Simulation summary

Calculations on SrRh2SbAs (I4mm) with isotropic Eliashberg theory in PBEsol yield a superconducting transition temperature from isotropic Eliashberg theory of 1.5 K.
With r2SCAN, we obtain for MoRu (P4/mmm) a formation enthalpy of 0.08 eV per atom.